Calculated properties

| Crystal | Symmetry | Theory | Result |
|---|---|---|---|
| ordered ZnTe₀.₂₅Se₀.₇₅ | R3m, no. 160 | a fit to the RPA's screening (on r2SCAN's bands) | inverse screening length 1.21 Å⁻¹ |
| Mg₂Pd | Fd3̄m, no. 227 | DFT-r2SCAN | bulk modulus K 75 GPa |
| Mg₃N₂ | Ia3̄, no. 206 | r2SCAN+rVV10 | shear modulus of elasticity 86 GPa; Young modulus 208 GPa |
| Au4InSb3 | Cmmm | r2SCAN+rVV10 | spectral bandwidth of optical hyperbolicity 0.00 eV; metric chroma (C*) 1; L* 92; a* value 0.00; CIELAB yellow-blue coordinate b* -1; plasma energy (minimum over polarisation directions) 7.70 eV |